Calculated properties

PdLi<sub>2</sub>Br<sub>6</sub> (space group P-31m), neutral Li<sub>Br</sub> center, 27 atoms per supercell by TASK → computed widest gap near the Fermi level 0.973 eV, computed gap between filled and empty levels 0.399 eV
Ge<sub>2</sub>PtSe<sub>2</sub>Te<sub>2</sub>, isolated sheet by DFT-HSE06 → computed widest gap near the Fermi level 1.303 eV, computed gap between filled and empty levels 1.303 eV
Mg5Zn (space group R32) by DFT-HSE06 (remark: doubtful: it includes the strain energy of another functional's geometry) → formation energy 0.00 eV per atom
monoclinic Pt<sub>3</sub>Si, As<sub>Si</sub> center, sublattice concentration 1/8 by HSE12 → density of states within about 0.4 eV of the Fermi level 0.188 states/eV per atom
Rh<sub>4</sub>MoZr<sub>5</sub> (space group P4/mmm) by DFT-PBEsol → elastic constant C33 264.7 GPa, elastic constant C44 43.51 GPa, Poisson's ratio (Hill average) 0.381, longitudinal speed of sound in a polycrystal 5.087 km/s, transverse speed of sound in a polycrystal 2.230 km/s, elastic Debye temperature 289.6 K
TiRh (space group P4/mmm) by SG4 → density of states within about 0.4 eV of the Fermi level 1.126 states/eV per atom
NbTi<sub>2</sub>Sb (space group P4/mmm), (110) surface, d<sub>slab</sub> = 12.2 Å by DFT (LDA) → density of states within about 0.2 eV of the Fermi level 0.927 states/eV per atom
Au<sub>2</sub>InSb (space group P4/mmm) by MS-B86bl → density of states within about 0.2 eV of the Fermi level 0.393 states/eV per atom, mean Fermi velocity 10.75 10⁵ m/s
In4SnO8 (space group C2/m), neutral In vacancy (4-fold site), 26-atom cell by DFT-r2SCAN (remark: doubtful) → largest spin moment on one atom 0.735 μB
Rh<sub>5</sub>Y<sub>2</sub>P<sub>2</sub> (space group P4/mmm), neutral Va<sub>Y</sub> center (16-fold site), vs. pure elements, 36 atoms/cell by PET-OMat-S (machine-learned potential) → formation energy 4.39 eV
monoclinic NaSbS2 (space group C2/c), (001) surface, 14.2 Å film by DFT (LDA) → electron affinity 4.20 eV
TiZrSi, slab cut parallel to the (001) plane, ≈7-Å-thick layer with the outermost Zr substituted by Hf, indices in the ordered crystal's lattice basis by DFT-r2SCAN → work function 3.26 eV
Al<sub>2</sub>Zn<sub>3</sub>Mg<sub>2</sub> (space group C2/m), (110) surface, d<sub>slab</sub> = 11.1 Å by DFT-PBEsol → work function 3.66 eV
CoTaSi (space group Pnma), neutral Co<sub>Si</sub> center, vs. pure elements, 24 atoms/cell by MS0 (remark: doubtful: it includes the strain energy of another functional's geometry) → formation energy 1.98 eV
BiCa<sub>4</sub>Te<sub>2</sub>Br (space group I4/mmm), (100) surface, d<sub>slab</sub> = 9.4 Å by rev-vdW-DF2 → ionization energy 4.18 eV
Pd<sub>2</sub>CoFeAs<sub>2</sub> (space group P-4m2) by MACE-MPA-0 (machine-learned potential) → bulk modulus 169 GPa
Ti<sub>5</sub>Zr<sub>2</sub>N<sub>7</sub> (space group I4/mmm), W<sub>Ti</sub> center (site 3 of 3), with 20% tungsten by WC → density of states within about 0.4 eV of the Fermi level 0.456 states/eV per atom
GaAl<sub>2</sub>Fe<sub>6</sub>B<sub>6</sub> (space group C2/m) by DFT-r2SCAN → volume 9.1 Å³ per atom
SnMgCs<sub>2</sub>Te<sub>4</sub> (space group I-42m), (100) surface, d<sub>slab</sub> = 4.5 Å by N12-SX → computed band gap 2.43 eV
Ga<sub>2</sub>Zn<sub>2</sub>Y (space group I4/mmm), (100) surface, d<sub>slab</sub> = 8.1 Å by DFT (LDA) → computed band gap 0.00 eV
BaAg2Bi2 (space group P4/nmm), (100) surface, 4.9 Å film by HSE12s → work function 3.46 eV
Cs2LiRhCl6 (space group P-3m1), Br substituting for Cl, 1 in 18 by sX-LDA → computed widest gap near the Fermi level 3.493 eV, computed gap between filled and empty levels 3.493 eV
Sr2CoTcO6 (space group I4/m), (100) surface, 5.5 Å film by DFT-r2SCAN (remark: not the ground state) → magnetic moment 0.20 μB per atom
NiCoCaGe<sub>2</sub> (space group I-4m2), Fe<sub>Co</sub> center, sublattice concentration 1/5 by PET-OMat-S (machine-learned potential) → substitution energy 0.26 eV
Zn<sub>4</sub>MgSe<sub>5</sub> (space group I-4), neutral Va<sub>Se</sub> center (next to 4 Zn), 30 atoms per supercell by DFT-HSE06 → mean outward shift of the defect site's first shell of neighbours -0.087 Å, largest shift of a host atom 0.748 Å
Ru<sub>2</sub>NaRb<sub>3</sub>O<sub>8</sub> (space group P-3m1) by TASK → computed widest gap near the Fermi level 1.912 eV, computed gap between filled and empty levels 1.177 eV
RhTiAs (space group Pnma) by DFT-HSE06 (remark: doubtful: the average over energy may be far from the value at the Fermi level itself, and can even change the other way) → density of states within about 0.4 eV of the Fermi level 0.229 states/eV per atom
K<sub>2</sub>CsI<sub>2</sub>Br (space group Cmmm) by r²SCAN+D4 → electron effective mass 0.38 electron masses
Ta2W (space group P-3m1), (10-11) surface, 9.2 Å film by DFT-PBEsol → work function 3.54 eV
SiP, isolated sheet by DFT-HSE06 → electron affinity 3.96 eV
ZrF<sub>4</sub> (space group I4<sub>1</sub>/amd), Sb<sub>Zr</sub> center, sublattice concentration 1/8 by DFT-r2SCAN → substitution energy 9.24 eV
VNbN<sub>2</sub> (space group P-6m2), Sn<sub>Nb</sub> center (site 2 of 2), sublattice concentration 1/12 by DFT-PBEsol → density of states within about 0.4 eV of the Fermi level 0.362 states/eV per atom